First-principles data

Q: What does PBE0-D3(BJ) give for gaseous MoO2(iPr-amd)2 (iPr-amd: N,N'-diisopropylacetamidinato)?
A: The dipole moment of the molecule, μ is 4.62 D, the energy of the highest occupied molecular orbital is -5.95 eV, the calculated HOMO-LUMO energy gap is 4.56 eV, the zero-point vibrational correction is 1304.1 kJ mol⁻¹, the entropy at 298 K and standard pressure is 768 J/(mol K) and the strongest IR band position (harmonic) is 1658 cm-1.

Task: estimate the scalar-relativistic r2SCAN result for the Sc + Re system (two neutral atoms in free space) (lowest electronic state found, positive if the Re end is positive).
Answer: dipole moment function μ(R) at R = 1.3 Å -0.48 D, dipole moment function μ(R) at R = 1.4 Å -1.09 D, dipole moment function μ(R) at R = 1.5 Å -1.69 D, dipole moment function μ(R) at R = 1.6 Å -4.67 D, dipole moment function μ(R) at R = 1.8 Å -4.72 D and dipole moment function μ(R) at R = 2 Å -3.80 D

Task: estimate the ωB97M-V without VV10//ωB97X-D3(BJ) result for gaseous CoCl2(AsH3) (name: (arsine)dichlorocobalt).
Answer: permanent dipole moment (PDM) 4.89 D

Task: estimate the ωB97X-D3(BJ) result for gaseous Rh(CH2CHCH2)(SiH2Cl)Cl(CO)2 (remark: a species has a lower, rearranged form).
Answer: electric dipole magnitude 4.70 D

Task: estimate the rev-vdW-DF2 result for gaseous AlI3, the monomer of Al2I6 (from the crystal with space group P21/c, 2 formula units per primitive cell).
Answer: magnitude of the molecular dipole 0.01 D and lowest vibrational frequency in the harmonic approximation 61 cm-1

Task: estimate the ωB97M-V without VV10//ωB97X-D3(BJ) result for gaseous ZnEt2 (name: diethylzinc (DEZ)).
Answer: permanent dipole moment (PDM) 0.20 D

Task: estimate the ωB97M-V without VV10//ωB97X-D3(BJ) result for gaseous AlH3(PH3) (name: trihydrido(phosphine)aluminium).
Answer: permanent dipole moment (PDM) 4.14 D

Task: estimate the PBE0-D3(BJ) result for gaseous [Ca(NEt2)2]2.
Answer: dipole moment of the molecule, μ 7.60 D, energy of the highest occupied molecular orbital -4.19 eV, calculated HOMO-LUMO energy gap 3.01 eV, zero-point vibrational correction 1445.4 kJ mol⁻¹, entropy at 298 K and standard pressure 828 J/(mol K) and strongest IR band position (harmonic) 2879 cm-1

Task: estimate the rev-vdW-DF2 result for gaseous Zn(C9H16NO2)2 (C9H16NO2 has SMILES COCCCN=C(C)C=C(C)[O-]) (from the crystal with space group P2/c, 2 formula units per primitive cell).
Answer: magnitude of the molecular dipole 0.95 D, Zn-O bond length (avg.) 1.963 Å and Zn-N bond length (avg.) 1.974 Å

Task: estimate the scalar-relativistic r2SCAN result for an isolated pair of neutral S and Mo atoms (lowest electronic state found, positive if the Mo end is positive).
Answer: dipole moment function μ(R) at R = 0.2 Å 0.83 D, dipole moment function μ(R) at R = 0.25 Å -0.50 D, dipole moment function μ(R) at R = 0.3 Å -1.53 D, dipole moment function μ(R) at R = 0.35 Å -0.96 D, dipole moment function μ(R) at R = 0.4 Å -2.93 D and dipole moment function μ(R) at R = 0.45 Å -2.91 D

Q: What does PBE0-D3(BJ) give for gaseous Zn(acac)2(thf) (acac: acetylacetonato, thf: tetrahydrofuran)?
A: The dipole moment of the molecule, μ is 1.53 D, the energy of the highest occupied molecular orbital is -6.35 eV, the calculated HOMO-LUMO energy gap is 5.34 eV, the zero-point vibrational correction is 904.3 kJ mol⁻¹, the entropy at 298 K and standard pressure is 695 J/(mol K) and the strongest IR band position (harmonic) is 1654 cm-1.

Q: What does ωB97M-V without VV10//ωB97X-D3(BJ) give for gaseous B(OH2) (name: aquaboron)?
A: The permanent dipole moment (PDM) is 5.08 D.

Task: estimate the PBE0-D3(BJ) result for gaseous Sc(triaz)3 (triaz: 1,3-diisopropyltriazenido).
Answer: dipole moment of the molecule, μ 0.00 D, energy of the highest occupied molecular orbital -6.14 eV, calculated HOMO-LUMO energy gap 4.90 eV, zero-point vibrational correction 1608.9 kJ mol⁻¹, entropy at 298 K and standard pressure 880 J/(mol K) and strongest IR band position (harmonic) 1398 cm-1

Task: estimate the PBE0-D3(BJ) result for gaseous Hf(NH2)3(NMe2) (remark: a structure keeps a stray imaginary mode).
Answer: dipole moment of the molecule, μ 0.32 D, energy of the highest occupied molecular orbital -6.17 eV, calculated HOMO-LUMO energy gap 5.76 eV, zero-point vibrational correction 405.9 kJ mol⁻¹, entropy at 298 K and standard pressure 470 J/(mol K) and strongest IR band position (harmonic) 603 cm-1

Q: What does ωB97M-V without VV10//ωB97X-D3(BJ) give for gaseous Pd(OH) (name: hydroxopalladium)?
A: The permanent dipole moment (PDM) is 3.87 D.

Task: estimate the ωB97M-V without VV10//ωB97X-D3(BJ) result for gaseous HfOCl2 (name: dichlorooxohafnium).
Answer: permanent dipole moment (PDM) 3.07 D

Q: What does ωB97M-V without VV10//ωB97X-D3(BJ) give for gaseous SnCl2(NMe2) (name: dichloro(dimethylamido)tin)?
A: The permanent dipole moment (PDM) is 6.30 D.

Task: estimate the scalar-relativistic r2SCAN result for the Be + Na system (two neutral atoms in free space) (lowest electronic state found, positive if the Na end is positive).
Answer: dipole moment function μ(R) at R = 0.25 Å -0.83 D, dipole moment function μ(R) at R = 0.3 Å -0.70 D, dipole moment function μ(R) at R = 0.35 Å -1.38 D, dipole moment function μ(R) at R = 0.4 Å -2.06 D, dipole moment function μ(R) at R = 0.45 Å -2.10 D and dipole moment function μ(R) at R = 0.5 Å -2.06 D

Q: What does ωB97M-V without VV10//ωB97X-D3(BJ) give for gaseous Si(OEt)3 (name: triethoxosilicon)?
A: The permanent dipole moment (PDM) is 0.24 D.

Task: estimate the ωB97M-V without VV10//ωB97X-D3(BJ) result for gaseous AuMe(PH3) (name: methyl(phosphine)gold).
Answer: permanent dipole moment (PDM) 4.55 D

Task: estimate the PBE0-D3(BJ) result for gaseous VI.
Answer: dipole moment of the molecule, μ 4.92 D, energy of the highest occupied molecular orbital -5.66 eV, calculated HOMO-LUMO energy gap 3.11 eV, zero-point vibrational correction 1.5 kJ mol⁻¹, entropy at 298 K and standard pressure 273 J/(mol K) and strongest IR band position (harmonic) 253 cm-1

Q: What does ωB97M-V without VV10//ωB97X-D3(BJ) give for gaseous BCl(NMe2)2 (name: chlorobis(dimethylamino)borane)?
A: The permanent dipole moment (PDM) is 2.48 D.

Task: estimate the scalar-relativistic r2SCAN result for the Ga + Ta system (two neutral atoms in free space) (lowest electronic state found, positive if the Ta end is positive).
Answer: dipole moment function μ(R) at R = 0.8 Å 4.47 D, dipole moment function μ(R) at R = 0.9 Å 5.23 D, dipole moment function μ(R) at R = 1 Å 5.08 D, dipole moment function μ(R) at R = 1.1 Å 4.81 D, dipole moment function μ(R) at R = 1.2 Å 4.51 D and dipole moment function μ(R) at R = 1.3 Å 2.83 D

Task: estimate the ωB97M-V without VV10//ωB97X-D3(BJ) result for gaseous AlMe2(NSi2H6) (name: (disilylamido)dimethylaluminium).
Answer: permanent dipole moment (PDM) 1.31 D

Task: estimate the PBE0-D3(BJ) result for gaseous B(NEt2)3.
Answer: dipole moment of the molecule, μ 0.00 D, energy of the highest occupied molecular orbital -5.81 eV, calculated HOMO-LUMO energy gap 5.52 eV, zero-point vibrational correction 1116.4 kJ mol⁻¹, entropy at 298 K and standard pressure 601 J/(mol K) and strongest IR band position (harmonic) 1468 cm-1

Q: What does scalar-relativistic r2SCAN give for the Cu + Rb system (two neutral atoms in free space) (lowest electronic state found, positive if the Rb end is positive)?
A: The dipole moment function μ(R) at R = 2 Å is 6.44 D, the dipole moment function μ(R) at R = 2.2 Å is 6.76 D and the dipole moment function μ(R) at R = 2.4 Å is 7.18 D.

Q: What does ωB97M-V without VV10//ωB97X-D3(BJ) give for gaseous BH2Br (name: bromoborane)?
A: The permanent dipole moment (PDM) is 0.58 D.

Task: estimate the PBE0-D3(BJ) result for gaseous AlMeCl2(NCMe) (NCMe: acetonitrile).
Answer: dipole moment of the molecule, μ 9.35 D, energy of the highest occupied molecular orbital -7.65 eV, calculated HOMO-LUMO energy gap 6.43 eV, zero-point vibrational correction 226.1 kJ mol⁻¹, entropy at 298 K and standard pressure 443 J/(mol K) and strongest IR band position (harmonic) 518 cm-1

Task: estimate the scalar-relativistic r2SCAN result for an isolated pair of neutral O and Ar atoms (lowest electronic state found, positive if the Ar end is positive).
Answer: dipole moment function μ(R) at R = 0.1 Å 3.01 D, dipole moment function μ(R) at R = 0.125 Å 2.55 D, dipole moment function μ(R) at R = 0.15 Å 2.12 D, dipole moment function μ(R) at R = 0.2 Å 1.56 D, dipole moment function μ(R) at R = 0.25 Å 1.27 D and dipole moment function μ(R) at R = 0.3 Å 1.05 D

Q: What does ωB97X-D3(BJ) give for gaseous MoOCl3?
A: The electric dipole magnitude is 0.93 D.

Task: estimate the scalar-relativistic r2SCAN result for an isolated pair of neutral Ca and Pt atoms (lowest electronic state found, positive if the Pt end is positive).
Answer: dipole moment function μ(R) at R = 0.7 Å -2.67 D, dipole moment function μ(R) at R = 0.8 Å -1.60 D, dipole moment function μ(R) at R = 0.9 Å -2.08 D, dipole moment function μ(R) at R = 1 Å -3.03 D, dipole moment function μ(R) at R = 1.1 Å -4.03 D and dipole moment function μ(R) at R = 1.2 Å -4.86 D

Task: estimate the scalar-relativistic r2SCAN result for an isolated pair of neutral Hf and Ir atoms (lowest electronic state found, positive if the Ir end is positive).
Answer: dipole moment function μ(R) at R = 0.45 Å -1.51 D, dipole moment function μ(R) at R = 0.5 Å -1.82 D, dipole moment function μ(R) at R = 0.6 Å -2.04 D, dipole moment function μ(R) at R = 0.7 Å -5.28 D, dipole moment function μ(R) at R = 0.8 Å -4.09 D and dipole moment function μ(R) at R = 0.9 Å -3.71 D